Fr3HCl2 (P-3m1, #164), Ba replacing Fr (next to 3 Cl and 3 H), 1 out of 12 by HSE => net spin moment of the cell 1 μB, largest spin moment on one atom 0.035 μB